- Li2Mg3CdSc2Te8 (C2): PBEsol E_mix (ref. LiCd2ScTe4 and LiMg2ScTe4, both I-42m) 0.265 meV per atom